compound & symmetry & functional & modulus of rigidity [GPa] & Young modulus [GPa] \\
\hline
YBeGe2 & Cmcm & r2SCAN+rVV10 & 36 & 95 \\
CaY$_2$BiTe$_2$ & Immm, No. 71 & r2SCAN+rVV10 & 33.3 & 83.1 \\